Task: estimate the r2SCAN result for a crystal of ZnTe grown at anion share 0 and a temperature of 500 °C, with arsenic doping of 10^17.5 per cm³ (remark: in holes, at the solubility limit).
Answer: log10 of the doping limit per cm³ 19.61